First-principles data

Q: What does RPBE give for TiAl3 (I4/mmm) (D022 structure, in tension along [100], other stresses relaxed) (remark: not checked against measurements)?
A: The engineering tensile strain at the peak stress is 12.8 %.

Task: estimate the GGA-PBEsol result for Ga2O3 (R-3c, #167) (corundum prototype, [0001] tensile test, uniaxial stress state) (remark: not checked against measurements; in r2SCAN an instability sets in before the peak).
Answer: engineering tensile strain at the peak stress 20 %